DFT results

formula	system	method	remark	log10(R_W(110)/R_Si₂N₂O) for uptake at 150 °C	log10(R_W(110)/R_Si₂N₂O) for uptake at 250 °C	log10(R_W(110)/R_Si₂N₂O) for uptake at 350 °C
bare W(110) versus amorphous Si2N2O with 1.7 NH2, 3.4 OH and 3.4 NH per nm²	initial uptake of tetrakis(dimethylamido)hafnium after the inhibitor aniline (100 Pa; a full layer wherever it stays), gas-phase precursor at a pressure of 10 Pa	transition-state theory on optB88-vdW//r²SCAN+rVV10 (no better than guessing on published processes)	r2SCAN+rVV10 missed its lab check on sticking probabilities; first steps on ideal surfaces, not a film's selectivity; one patch of a glass that a learned potential made; the slab has a lower form; this approach missed its lab check on selectivity; uptake on W(110) is rough	-4.1	-4.5	-3.4